Computed values

orthorhombic KBaRu2O6 (space group Pmmm)
functional: PBEsol
net magnetization: 0.23 Bohr magnetons per atom

SrNiRuGe2 (space group I-4m2)
functional: r2SCAN
unit-cell edge length a: 4.078 angstrom
lattice constant c: 11.17 angstrom
crystallographic density Dx: 7.022 g/cm^3
mean distance to the closest neighbouring atom: 2.572 angstrom

tetragonal Na2BaSrP2 (space group P-4m2)
functional: PBEsol
elastic Debye temperature θD: 235.8 K

cubic Na2RuBr6 (space group Fm-3m)
functional: SevenNet-l3i5 (machine-learned potential)
V/N: 29.9 Å3/atom

monoclinic Ga3AlSbP3 (space group Pm)
functional: GFN1-xTB (tight binding)
K0: 67 GPa

monoclinic Lu2Ag2Se3S (space group Cm), at 2 GPa
functional: GAM
computed Eg: 1.68 eV

cubic Ge3As4 (space group I-43d), constrained to the Zr3As4 lattice
functional: SG4
computed Eg: 0.00 eV

B2 RhAl (space group Pm-3m), +1% uniaxial strain along [110]
functional: HSE06
remark: without LO-TO splitting
ω_max(Γ): 291 cm-1